Simulation summary

At the MACE-MPA-0 (machine-learned potential) level, a CuRu<sub>4</sub>Zr<sub>5</sub>(110) slab (P4/mmm) (t<sub>film</sub> = 4.6 Å) shows a surface energy σ of 1.65 J m-2. At the DFT (PBEsol) level, the (001) surface of Pt8Sn (I4/mmm) (7.9 Å film) shows a surface energy σ of 1.95 J m-2. According to PET-OMat-S (machine-learned potential), the (10-10) surface of HfTiSi (P-62m) (18.0 Å film) has a surface energy σ of 2.15 J m-2. According to DFT (PBEsol), a neutral Cs vacancy in Cs2ZrCl4Br2 (C2/m) (36-atom cell) has a calculated widest band gap in the vicinity of the Fermi level of 3.163 eV and a calculated energy gap between occupied and unoccupied states of 0.000 eV. At the PET-OMAD-S (machine-learned potential) level, Cu<sub>2</sub>GaY<sub>2</sub> (Immm) (remark: without LO-TO splitting) shows a highest phonon wavenumber at q = 0 (without LO–TO splitting) of 199 cm-1. According to r2SCAN+SOC, Mo<sub>2</sub>ReTi<sub>5</sub> (Pmm2) has a cell volume per atom of 16.1 Å³ per atom. According to DFT (PBEsol), an At<sub>5</sub>K<sub>4</sub>Na(11-20) slab (R-3m) (t<sub>film</sub> = 7.5 Å) has a conduction band minimum below the vacuum level of 2.37 eV. At the HSE06 hybrid DFT level, BrCa<sub>3</sub>ClIP (Pmmm) shows an arithmetic mean of the Voigt and Reuss shear moduli of 24.37 GPa, a Young's modulus E in the Hill approximation of 59.98 GPa, a Hill-averaged Poisson ratio of 0.231, a longitudinal acoustic velocity (polycrystalline average) of 4.725 km/s, a speed of sound (shear waves, polycrystal) of 2.796 km/s and a θ<sub>D</sub> from elastic constants of 297.0 K.